MgLaCu [P-62m], neutral Cu vacancy (9-fold site), 27-atom cell / r2SCAN / density of states within about 0.4 eV of the Fermi energy: 0.850 states/eV per atom